DFT results

At the r²SCAN level, largely disordered Zn3Pt on top of a-ZrO2, interfacial oxygen 2 nm⁻² (remark: a learned potential made the glass; this method failed its lab check) shows an effective work function of 4.381 eV.
At the r²SCAN level, largely disordered Mg3Ba on top of a-HfO2, interfacial oxygen 4.5 nm⁻² (remark: a learned potential made the glass; this method failed its lab check) shows an effective work function of 3.265 eV.